Simulation summary

1. YBiCu2Te4 [P2/m]: AM05 (remark: doubtful) m$_{h}$* (harmonic average over directions) 0.499 m0
2. rhombohedral Na$_{3}$Ag$_{3}$As$_{2}$ [R-3m]: GGA-PBEsol (remark: doubtful: the gap is so narrow that the bands may be inverted) m$_{h}$* (harmonic average over directions) 0.244 m0
3. tetragonal KLaSn$_{2}$O$_{6}$ [P4/mmm]: SCAN (remark: doubtful) m$_{h}$* (harmonic average over directions) 1.926 m0
4. C4F6 [R-3m], at 3 GPa: rVV10 (remark: doubtful) m$_{h}$* (harmonic average over directions) 5.486 m0
5. wolframite-type InVO$_{4}$ [P2/c], +1.6% (001) biaxial strain: HLE17 m$_{h}$* (harmonic average over directions) 1.512 m0
6. monoclinic W$_{2}$HfS$_{5}$Te [Cm]: r2SCAN+rVV10 (remark: doubtful) m$_{h}$* (harmonic average over directions) 2.144 m0
7. trigonal ZrSe$_{2}$O$_{6}$ [P-3m1], +3% biaxial strain parallel to (0001), zero out-of-plane strain: r2SCAN+D3(BJ) m$_{h}$* (harmonic average over directions) 1.779 m0, mean in-plane stress (negative in compression) 5.861 GPa
8. tetragonal LaScAl$_{2}$O$_{6}$ [P4/mmm]: r2SCAN+rVV10 m$_{h}$* (harmonic average over directions) 0.853 m0
9. tetragonal CuGa$_{2}$PS$_{2}$ [I-4m2]: AM05 m$_{h}$* (harmonic average over directions) 0.302 m0
10. monoclinic C$_{6}$F$_{4}$I$_{2}$ [P2$_{1}$/c], +2% (001) biaxial strain: rVV10 m$_{h}$* (harmonic average over directions) 1.613 m0
11. rhombohedral NaBrF$_{6}$ [R-3m]: DFT-LDA m$_{h}$* (harmonic average over directions) 3.294 m0, C$_{11}$ 62.58 GPa, C$_{12}$ 27.88 GPa, C$_{13}$ 15.15 GPa, C$_{33}$ 75.41 GPa
12. rhombohedral P [R-3m]: MN12-SX m$_{h}$* (harmonic average over directions) 1.513 m0 [experiment: P (black, Cmce): hole mass 0.26 m_e]